First-principles data

compound  symmetry  case  functional  remark  drop in κ_lat at T = 300 K [%]  defect-induced thermal resistivity at 300 K [m K/kW]
wurtzite ZnO  P63mc  S on O's site, neutral, 1e20 defects/cm³, averaged over directions  PBEsol (partly with r2SCAN force constants) + T-matrix and Boltzmann transport  the same calculation in r2SCAN missed its lab check  18  4.9
zinc-blende AlAs  -  Co dopant on an Al site, defect conc. 1E20/cm3, q = -1, 3 unpaired e⁻, excl. free-carrier scattering  r2SCAN + T-matrix and Boltzmann transport  this method missed its lab check on dopants that give free carriers; the defect's scattering is probably a little low; leaves out scattering by the defect's spin or reorientation  40  6.6
zinc-blende Ge0.5Si0.5  -  Cr dopant on a Ge site, ordered structure, neutral charge state, 2 unpaired electrons, defect concentration 1×10²⁰ cm⁻³  HSE06 (partly with r2SCAN force constants) + T-matrix and Boltzmann transport  the same calculation in r2SCAN missed its lab check; leaves out scattering by the defect's spin or reorientation; from a small supercell, whose images affect the defect strongly; the real, disordered material conducts heat much less well  60  11
ZnInGaO4  R3m  Si on In's site, ordered model, charge +1, no free-carrier scattering, 1e20 defects/cm³, averaged over directions  PBEsol (partly with r2SCAN force constants) + T-matrix and Boltzmann transport  the same calculation in r2SCAN missed its lab check on dopants that give free carriers; the defect's scattering is probably a little low; the real, disordered material conducts heat much less well; probably a little high, from the phonon mesh  11  5.6
wurtzite AlN  -  P at an interstitial site, defect charge -1, conc. 1E20 cm-3, w/o free-carrier scattering, directional avg.  r2SCAN + T-matrix and Boltzmann transport  this method missed its lab check on dopants that give free carriers; the defect's scattering is probably a little low  75  8.5
3C-SiC  F-43m  Ga dopant on a C site, defect conc. 1E20/cm3, q = +2, 3 unpaired e⁻, excl. free-carrier scattering  r2SCAN + T-matrix and Boltzmann transport  this method missed its lab check on dopants that give free carriers; the defect's scattering is probably a little low; leaves out scattering by the defect's spin or reorientation; may not be converged in the phonon mesh  59  2.8
c-BN  -  O at an interstitial site, q = +1, S = 1/2, n_def = 1 × 10²⁰ cm⁻³, no scattering by free electrons or holes  r2SCAN + T-matrix and Boltzmann transport  this method missed its lab check on dopants that give free carriers; the defect's scattering is probably a little low; leaves out scattering by the defect's spin or reorientation  46  1.0
cubic diamond (C)  -  N at a substitutional site, uncharged, spin moment 1 μ_B per defect, 1e20 defects per cm³  PBEsol (partly with r2SCAN force constants) + T-matrix and Boltzmann transport  the same calculation in r2SCAN missed its lab check; leaves out scattering by the defect's spin or reorientation; from a small supercell, whose images affect the defect strongly  51  0.45
β-Ga2O3  C2/m  Li dopant on a Ga site, tetrahedral Ga position, defect charge -2, defect conc. 1E20/cm³, carrier–phonon scattering omitted, directional avg.  PBEsol (partly with r2SCAN force constants) + T-matrix and Boltzmann transport  the same calculation in r2SCAN missed its lab check on dopants that give free carriers; the defect's scattering is probably a little low; the change in the bonds probably reaches beyond the atoms calculated; probably a little high, from the phonon mesh  12  7.9
cubic InAs  F-43m  N dopant on an As site, neutral point defects, number density 1·10²⁰ cm⁻³  r2SCAN + T-matrix and Boltzmann transport  this method missed its lab check; the host's gap nearly or wholly closes in this functional  25  14
alpha-Al2O3  -  Ni dopant on an Al site, defect charge +1, conc. 1E20 cm-3, w/o free-carrier scattering, directional avg.  HSE06 (partly with r2SCAN force constants) + T-matrix and Boltzmann transport  the same calculation in r2SCAN missed its lab check on dopants that give free carriers; the defect's scattering is probably a little low  8.5  2.5
rock-salt MgO  -  As dopant on a Mg site, 1×10²⁰ cm⁻³ of defects in the +1 charge state, neglecting phonon-carrier scattering  PBEsol (partly with r2SCAN force constants) + T-matrix and Boltzmann transport  the same calculation in r2SCAN missed its lab check on dopants that give free carriers; the defect's scattering is probably a little low  21  5.0
zinc-blende InP  F-43m  Co on In's site, charge -1, 3 unpaired electrons, no free-carrier scattering, 1e20 defects/cm³  HSE06 (partly with r2SCAN force constants) + T-matrix and Boltzmann transport  the same calculation in r2SCAN missed its lab check on dopants that give free carriers; the defect's scattering is probably a little low; leaves out scattering by the defect's spin or reorientation  42  10
zinc-blende GaAs  -  K dopant on a Ga site, q = -2, K relaxed off-site, no electron–phonon scattering, defect density 1e20 cm⁻³  PBEsol (partly with r2SCAN force constants) + T-matrix and Boltzmann transport  the same calculation in r2SCAN missed its lab check on dopants that give free carriers; the defect's scattering is probably a little low; from a small supercell, whose images affect the defect strongly; rough, as an atom is too loosely held to be harmonic  65  51
Ge-I  -  Mo at a substitutional site, neutral charge state, spin moment 2 μ_B, defect density 1×10²⁰ cm⁻³  r2SCAN + T-matrix and Boltzmann transport  this method missed its lab check; leaves out scattering by the defect's spin or reorientation  32  7.7
diamond cubic Si  Fd-3m  As at a substitutional site, 1×10²⁰ cm⁻³ of defects in the +1 charge state, neglecting phonon-carrier scattering  r2SCAN + T-matrix and Boltzmann transport  this method missed its lab check on dopants that give free carriers  39  3.8